{"formula": "PtAg2Cu3", "sg": "Cm", "xc": "BEEF-vdW", "density of states within about 0.4 eV of the Fermi energy [states/eV per atom]": 0.316}
{"formula": "anti-bixbyite magnesium nitride", "xc": "r²SCAN", "unit-cell parameter a [Å]": 9.932, "expt.": "a = 9.95 Å (cubic)"}
{"formula": "Ir6Al2B", "sg": "Fm-3m", "case": "(111) surface, 4.5 Å film", "xc": "r²SCAN", "calculated bandgap energy [eV]": 0.00}
{"formula": "SiAsS", "sg": "P-1", "case": "sheet, 2 layers", "xc": "HSE06+D3", "average distance from each atom to its closest neighbor [Å]": 2.226, "height difference Δz between the highest and lowest atoms [Å]": 8.409, "mean interlayer spacing ⟨d⟩ [Å]": 5.632}